Calculations on the recoil ejection of CuBr from the surface of initially clean Cu(111) with 13.7 Br atoms added per nm² (outward-normal kick to the whole CuBr group incl. shared ligands, 3 Cu-Br and 1 Br-Cu bonds to the surface, Cu 1.39 Å below the highest atom, 0.66 nm² cell, 0 K) with r2SCAN meta-GGA yield a mean length of its Cu-Br bonds to the surface (before the kick) of 2.50 Å, a length of its Br-Cu bond to the surface (before the kick) of 2.33 Å, a Cu-Br bond length within the group (before the kick) of 2.33 Å, a total Bader charge of the group (before the kick) of 0.17 e, a Bader charge of the kicked Cu (before the kick) of 0.61 e and a mean Bader charge of the Br bonded to it (before the kick) of -0.44 e.